One impact of a neutral 80 eV Ar atom on (0001) graphite surface (incident along the surface normal, impact point 0.1 Å from the centre of the widest gap among the topmost atoms, path 1.32 Å from one top C and 1.36 Å from another top C, substrate at 0 K, snapshot at maximum force on the projectile) was studied in PBEsol on r²SCAN geometries (remark: not checked against measurements; one trajectory, not a mean), where its potential energy referenced to the undisturbed surface and a distant projectile equals 26.57 eV.
Within r²SCAN+rVV10 on r²SCAN geometries, one impact of a neutral 25 eV Kr atom on 1L-MoS2 (normal incidence, impact line 1.44 Å from one top S atom and 1.89 Å from another top S atom, slab at 0 K, at peak force on the projectile) (remark: not checked against measurements; one trajectory, not a mean) is found to have a potential energy referenced to the undisturbed surface and a distant projectile of 9.67 eV.
Within RPBE on r²SCAN geometries, one impact of a neutral 25 eV Ne atom on fluorinated m-HfO2(-111) (18.3 F/nm²) (normal incidence, impact parameter 1.14 Å to F (1.0 Å above the top) and 1.30 Å to Hf (0.5 Å below the top), slab at 0 K, at the instant of peak force on the projectile) (remark: not checked against measurements; one trajectory, not a mean) is found to have a potential energy referenced to the undisturbed surface and a distant projectile of 6.13 eV.
Within r²SCAN+rVV10 on r²SCAN geometries, one impact of a neutral 25 eV Ar atom on α-quartz SiO2(0001) with 9.7 geminal silanols per nm², after 9.7 exchanges per nm² of OH for Cl (incident along the normal, on a line that passes 1.93 Å from Cl 0.7 Å above the top and 0.54 Å from O 1.4 Å below the top, slab at 0 K, at the moment of the greatest force on the projectile) (remark: not checked against measurements; one trajectory, not a mean) is found to have a potential energy referenced to the undisturbed surface and a distant projectile of 10.57 eV.
One impact of a neutral 35 eV Ar atom on bare amorphous Al2O3 (incident along the normal, aimed at a point 0.1 Å from the highest atom, which is O, on a line that passes 0.10 Å from O at the top and 1.49 Å from Al 0.5 Å below the top, slab at 0 K, at the moment of the greatest force on the projectile) was studied in r²SCAN (remark: not checked against measurements; one trajectory, not a mean; a learned potential made the glass), where its potential energy referenced to the undisturbed surface and a distant projectile equals 12.53 eV.
One impact of a neutral 25 eV Ar atom on partially F-substituted H–Si(111), one H per top Si atom before 7.8 H→F exchanges per nm² (incident along the surface normal, on a trajectory passing 1.72 Å from the F atom 1.6 Å above the top and 1.72 Å from the Si atom at the top, substrate at 0 K, at the moment of maximum force on the projectile) was studied in RPBE on r²SCAN geometries (remark: not checked against measurements; one trajectory, not a mean), where its potential energy referenced to the undisturbed surface and a distant projectile equals 14.43 eV.